formula & symmetry & system & method & remark & result \\
\hline
(010)-oriented Na$_{3}$Sr$_{2}$CaSb$_{2}$Bi surface & Amm2, No. 38 & t$_{film}$ = 20.9 Å & vdW-DF2 & - & electron affinity χ 2.8 eV \\
Pt2NiZn & P4/mmm & Co substituting for Ni, 1 in 8 & r²SCAN+rVV10 & doubtful: it includes the strain energy of another functional's geometry & energy of substitution -0.7 eV \\
Fe$_{4}$NbTi & P$\bar{3}$m1, No. 164 & - & PBEsol+SOC & doubtful & DOS within ~0.4 eV of E$_{F}$ 1.306 states/eV per atom; maximum local spin moment 0.711 μB; largest orbital moment magnitude on any atom 0.027 μB \\
BiTlLi$_{2}$Cl$_{6}$ & R$\bar{3}$, No. 148 & substitutional Mg on the Li site, site fraction 1/6 & DFT-PBEsol & - & energy of substitution 0.9 eV \\
Ir2In3 & P-3m1 & - & r²SCAN+SOC & - & formation energy per atom -0.2 eV atom⁻¹ \\
Ni$_{4}$IrNb & F$\bar{4}$3m, No. 216 & - & hybrid DFT (HSE06) & - & DOS within ~0.4 eV of E$_{F}$ 0.655 states/eV per atom \\
AlAuSr$_{2}$ & R3m, No. 160 & neutral antisite Al on the Au sublattice, cell size N$_{atoms}$ = 52 & DFT-PBEsol & - & DOS within ~0.4 eV of E$_{F}$ 0.843 states/eV per atom \\
(0001)-oriented hexagonal YH$_{3}$O$_{3}$ surface & P6$_{3}$/m, No. 176 & t$_{film}$ = 8.7 Å & HSE12s & - & electron affinity χ 1.1 eV \\
Pt$_{3}$Rh$_{8}$ & C2/m, No. 12 & substitutional Au on the Rh site (site 1 of 4), site fraction 1/24 & hybrid DFT (HSE06) & doubtful: it includes the strain energy of another functional's geometry & energy of substitution 0.7 eV \\
PbSnS2 & - & (10-10) film, about 8 Å thick ({211} on the underlying cubic axes), with Hg for the outermost Pb & DFT (LDA) & - & ionization potential (IP) 5.0 eV \\
Ni$_{2}$Co$_{5}$Ir$_{3}$ & P3m1, No. 156 & substitutional Au on the Ir site (next to 9 Ir and 3 Ni), doped with 16.7% gold & DFT (r2SCAN) & - & DOS within ~0.4 eV of E$_{F}$ 0.931 states/eV per atom; spin polarization P close to the Fermi level -44.48 %; net magnetic moment of the simulation cell (spin only) 23.04 μB; maximum local spin moment 2.084 μB \\
MgGeAs2 & I-42d & P substituting for Ge, 1 in 8 & hybrid DFT (HSE06) & - & computed largest energy gap near the Fermi level 1.117 eV; computed energy gap between occupied and unoccupied states 0.000 eV \\
In$_{3}$RhIr$_{2}$Ti$_{3}$ & P$\bar{6}$2m, No. 189 & - & DFT (LDA) & - & computed E$_{g}$ 0.0 eV \\
ZnRuTi & I4mm, No. 107 & neutral Ru vacancy defect, 27 atoms per supercell, pure elements as reference & DFT-PBEsol & - & E$_{form}$ 2.2 eV \\
Ir2CoAl4 & R-3m & (0001) surface, 19.9 Å film & hybrid DFT (HSE06) & - & work function φ 4.5 eV \\
(001)-oriented RuLiO$_{3}$ surface & Pnma, No. 62 & t$_{film}$ = 7.5 Å & DFT-PBEsol & - & computed E$_{g}$ 0.0 eV \\